Formula, System, Functional, Remark, Adsorption energy (negative if bound) [eV]
Si2H6 on Si(100)-(2×1) bearing a NH2–H pair on every dimer in the same-side (non-alternating) arrangement along the row, associative (non-dissociative) adsorption at 0.85 nm⁻², RPBE-D3//r2SCAN+rVV10, "not checked against measurements; at best metastable, as a reacted form is lower in r2SCAN+rVV10", -0.29